With r2SCAN, we obtain for orthorhombic Sr2Ni4Mg5Zn (Cmmm, no. 65) a computed band gap of 0.00 eV.

Calculations on HfZrN2 (P-6m2) with PBEsol yield an elastic constant C33 of 557.8 GPa, an elastic constant C44 of 127.7 GPa and a Poisson's ratio (Hill average) of 0.249.

Calculations on a neutral Ga-on-Si antisite in Sc3NiGa3Si2 (P31m) (27-atom cell, from the pure elements) with LDA (remark: doubtful: it includes the strain energy of another functional's geometry) yield a formation energy of -0.05 eV.

Calculations on hexagonal TaFeB4 (P6/mmm, no. 191) with HSE06 (remark: doubtful: it includes the strain energy of another functional's geometry) yield a formation energy of -0.25 eV per atom.

With PET-OMat-S (machine-learned potential), we obtain for the (10-10) surface plane of hexagonal Cr3Fe3GeAs2 (P-62m, no. 189) (d_slab = 15.3 Å) a surface energy of 1.65 J/m².

Calculations on a neutral vacancy on the La sublattice (site 1 of 7) in triclinic La13Zn2 (P-1, no. 2) (30-atom host supercell, La-rich regime) with r²SCAN+D4 yield a formation energy of 1.35 eV.

With r²SCAN-L, we obtain for a neutral vacancy on the Pt sublattice in orthorhombic W2Ir5Pt (Amm2, no. 38) (32 atoms/cell) a density of states within about 0.4 eV of the Fermi level of 0.632 states/eV per atom.

With r²SCAN+rVV10, we obtain for Sn4Ge4Se7S5 (P1) an electron effective mass of 0.99 electron masses.